First-principles data

InAlPAs [P3m1, No. 156], under uniaxial strain of -4.5% in the [1-100] direction | r2SCAN+SOC | calculated lowest direct bandgap 1.526 eV
MgCd7SSe7 [P3m1, No. 156], -0.5% (0001) biaxial strain | HSE (remark: without LO-TO splitting) | highest-frequency Γ mode without LO–TO splitting 307 cm⁻¹
lanthanum yttrium lithium sulfide LaY4LiS8 [I-4, No. 82] | GGA-PBEsol | elastic modulus C33 158.9 GPa | elastic modulus C44 35.81 GPa | max. Γ phonon freq. (computed cell) 309.1 cm⁻¹ | isotropic Poisson ratio (VRH) 0.278 | polycrystalline longitudinal sound velocity 5.469 km s⁻¹ | polycrystalline shear wave velocity 3.034 km s⁻¹
Ca2MgPAs [Cmc21], +2.4% biaxial strain in the (010) plane, other dimensions held | GGA-PBEsol | static relative permittivity 17.3
ZrNiCuAl [P-6m2] | r²SCAN | electron-phonon resistivity at 300 K 50.0 μΩ·cm
Ir2PdGa intermetallic [P4/mmm, No. 123], at the lattice parameters of Ir2NiGa | PBEsol+DMFT | maximum PM-phase persistent d-shell moment 0.042 μB | highest instantaneous on-site magnetic moment of the d electrons 0.846 μB | mass enhancement m*/m 1.019
yttrium aluminum gallium selenide Y6AlGaSe4 [C2/m, No. 12], (001)-plane biaxial strain: +1.5%, cell clamped out of plane | LDA | density of states N(E) averaged over approximately EF ± 0.4 eV 0.308 states/eV per atom
PdNi2AgSn2 intermetallic [Cmmm, No. 65], +2.4% (100) biaxial strain | BEEF-vdW (remark: without LO-TO splitting) | highest-frequency Γ mode without LO–TO splitting 209 cm⁻¹
potassium cadmium chloride K3Cd2Cl7 [I4/mmm, No. 139] | r²SCAN (remark: without LO-TO splitting) | highest-frequency Γ mode without LO–TO splitting 257 cm⁻¹
Ga5PAs4 [I-4] | MACE-MPA-0 (machine-learned potential) | elastic modulus C44 48.97 GPa | isotropic Poisson ratio (VRH) 0.273 | Vickers hardness (empirical model) 5.660 GPa | polycrystalline longitudinal sound velocity 4.949 km s⁻¹ | polycrystalline shear wave velocity 2.766 km s⁻¹ | Debye temperature from elastic constants 322.2 K
beryllium mercury zinc telluride BeHg2ZnTe4 [R3m, No. 160], -1.2% (10-10) biaxial strain | MACE-MPA-0 (machine-learned potential) | V/N 30.9 Å³/atom
zirconium copper boride Zr2CuB2 [Cmmm, No. 65] | r²SCAN | λep 0.457 | mean free path le of conduction electrons at 300 K 5.671 nm